Computed values

Q: What does r2SCAN+rVV10 give for C diffusion in bulk Cu (remark: the same calculation in r2SCAN missed its lab check)?
A: The relative energy of substitutional C, referenced to the most stable C state there is 1.06 eV and the energy difference between interstitial C and the most stable state of C there is 0.00 eV.